## MoReSn2S8 in Pmm2, #25, +1% uniaxial strain parallel to [001]
rev-vdW-DF2 results
volume: 20.8 Å³/atom

## CdHgZn2S4 in P3m1, #156
Stillinger-Weber (force field) results
volume: 22.2 Å³/atom

## TiSiO4 in Cmmm, #65, +3% uniaxial strain parallel to [001]
PBEsol results
volume: 9.2 Å³/atom

## Be4TiV in F-43m, +2.4% biaxial strain in the (110) plane
PBEsol results
volume: 10.7 Å³/atom

## CaNiCl5 in C2/c
PBE results
volume: 22.2 Å³/atom

## Li2PdI6 in I4/mmm, #139, at a pressure of 1.5 GPa
PBE results
volume: 33.7 Å³/atom

## LaIn3 in Pm-3m, #221
PET-OMAD-S (machine-learned potential) results
volume: 26.0 Å³/atom

## MnFeNi2 in Pmmm, -1% biaxial strain in the (001) plane
MEAM (force field) results
volume: 11.5 Å³/atom